First-principles data

Within Tersoff (force field), ordered Ge0.7Si0.3 (R3m) (+1.5% biaxial strain in the (0001) plane) is found to have an energy relative to the unstrained cell of 5.861 meV/atom and a mean in-plane stress, positive in tension of 2.785 GPa.
Within rev-vdW-DF2, ordered W0.5Mo0.5Te2 (Cm) (+1.6% uniaxial strain along [010], other dimensions held) is found to have an energy relative to the unstrained cell of 2.418 meV/atom and a uniaxial stress, positive in tension of 1.920 GPa.
Within MACE-MPA-0 (machine-learned potential), HfO5Sc2 (Cmc21) (-2.4% uniaxial strain along [100]) is found to have an energy relative to the unstrained cell of 4.404 meV/atom and a uniaxial stress, positive in tension of -4.203 GPa.
Within MACE-MPA-0 (machine-learned potential), C2HfSi (P3m1) (+1% uniaxial strain along [0001]) (remark: doubtful: it relaxed to a cell whose proportions differ from the given one's by over 8%) is found to have an energy relative to the unstrained cell of 0.402 meV/atom and a uniaxial stress, positive in tension of 0.880 GPa.
Within PET-OMat-S (machine-learned potential), ordered Sc0.875In0.125N (R-3m) (+2.25% shear strain between [0001] and [1-100]) is found to have an energy relative to the unstrained cell of 2.119 meV/atom and a shear stress of 2.612 GPa.
BaMgO7Te2 (Ama2) (-3% uniaxial strain along [100]) was studied in r2SCAN, where its energy relative to the unstrained cell equals 8.437 meV/atom and its uniaxial stress, positive in tension equals -6.291 GPa.
ferroelectric LiNbO3 (R3c) (-1.5% biaxial strain in the (0001) plane) was studied in LDA, where its energy relative to the unstrained cell equals 3.928 meV/atom and its mean in-plane stress, positive in tension equals -3.769 GPa.
S2Ti (P-3m1) (+3% biaxial strain in the (0001) plane, other dimensions held) was studied in PBE+D3(BJ), where its energy relative to the unstrained cell equals 15.01 meV/atom and its mean in-plane stress, positive in tension equals 4.802 GPa.
Within MACE-MPA-0 (machine-learned potential), ordered LiTa0.5Nb0.5O3 (R-3) (+2.4% biaxial strain in the (0001) plane) is found to have an energy relative to the unstrained cell of 9.386 meV/atom and a mean in-plane stress, positive in tension of 5.465 GPa.
WMoO6 (P21) (-3% biaxial strain in the (001) plane) was studied in PET-MAD-S 1.6 (machine-learned potential), where its energy relative to the unstrained cell equals 4.745 meV/atom and its mean in-plane stress, positive in tension equals -1.705 GPa.
Within Tersoff (force field), ordered Ge0.625Si0.375 (P3m1) (+1.6% uniaxial strain along [1-100], other dimensions held) is found to have an energy relative to the unstrained cell of 2.777 meV/atom and a uniaxial stress, positive in tension of 2.554 GPa.
Within PET-OMat-S+D3(BJ) (machine-learned potential), Cd2O7Sb2 (Fd-3m) (-3% biaxial strain in the (001) plane, other dimensions held) is found to have an energy relative to the unstrained cell of 28.57 meV/atom and a mean in-plane stress, positive in tension of -12.90 GPa.
A 2D form of O4PbSn3 (+1.6% uniaxial strain in its plane, at right angles to a shortest lattice vector) was studied in PBEsol, where its energy relative to the unstrained cell equals 2.038 meV/atom and its uniaxial stress, positive in tension equals 1.119 N/m.
Within PET-OMAD-S (machine-learned potential), ordered ZnS0.875Se0.125 (P3m1) (+3% uniaxial strain along [0001], other dimensions held) is found to have an energy relative to the unstrained cell of 7.297 meV/atom and a uniaxial stress, positive in tension of 3.916 GPa.
ordered GaTe0.25Se0.5S0.25 (P3m1) (-2.4% biaxial strain in the (0001) plane) was studied in RPBE+D3, where its energy relative to the unstrained cell equals 10.26 meV/atom and its mean in-plane stress, positive in tension equals -2.673 GPa.
β-AlH4Li (+1% uniaxial strain along [001]) was studied in PBEsol, where its energy relative to the unstrained cell equals 0.071 meV/atom and its uniaxial stress, positive in tension equals 0.541 GPa.